First-principles data

Pd$_5$ScTe [P4/mmm] by HSE12s → near-Fermi-level density of states (DOS, window half-width ≈ 0.4 eV) 0.237 states/eV per atom
LuLiSeS [P1] by r²SCAN+rVV10 → hole conductivity effective mass (directional harmonic mean) 0.704 m0, LiLuS$_2$–LiLuSe$_2$ mixing energy (R-3m endmembers as reference) 6.445 meV/atom
ordered Mg$_{0.25}$Zn$_{0.625}$Cd$_{0.125}$Se [P1], near pair by r²SCAN0 (remark: doubtful: it includes the strain energy of another functional's geometry) → defect–defect interaction energy (negative if attractive) -0.053 eV
Sc2TiZnN [P4/mmm] by HSE06 → near-Fermi-level density of states (DOS, window half-width ≈ 0.4 eV) 0.343 states/eV per atom
SrAuIn [Pnma], (010) surface, 4.7 Å film by HSE06 → vacuum work function 3.0 eV
CuPt-ordered GaP$_{0.5}$As$_{0.5}$, (11-20) face, 7.8 Å thick layer by PBEsol → IP 5.1 eV
TaAlMg$_2$N$_4$ [Pmn2$_1$], Se-on-N substitution ($\mathrm{Se_{N}}$) (site 3 of 3), 1/16 substitution by r2SCAN → calculated largest spacing between adjacent energy levels near the Fermi level 3.490 eV, calculated highest occupied to lowest unoccupied eigenvalue gap 0.000 eV
Co$_3$Zr$_2$Si$_4$ [Cmce], (110) face, 4.8 Å thick layer by r2SCAN → surface energy per unit area 2.3 J m-2
Ag3AsO4 [P-43n], W substituting for As, 1 in 4 by PET-MAD-S 1.6 (machine-learned potential) → substitution energy E$_{sub}$ -2.6 eV
D022 vanadium trialuminide, Mn-on-Al substitution ($\mathrm{Mn_{Al}}$) (site 1 of 2), 6.67% Mn substitution by SCAN+rVV10 → near-Fermi-level density of states (DOS, window half-width ≈ 0.4 eV) 0.313 states/eV per atom, spin polarization near the Fermi level -38.48 %, net spin magnetisation per cell 6.13 Bohr magnetons, highest spin magnetic moment among all atomic sites 3.568 Bohr magnetons
AgRh5Se8 [F-43m] by vdW-DF3-opt2 (remark: doubtful: it includes the strain energy of another functional's geometry) → formation energy from the elements -0.3 eV atom⁻¹
In$_3$Se$_4$ [R-3m], Ta-on-In substitution ($\mathrm{Ta_{In}}$) (6-fold site), 16.7% Ta substitution by rVV10 → near-Fermi-level density of states (DOS, window half-width ≈ 0.4 eV) 0.491 states/eV per atom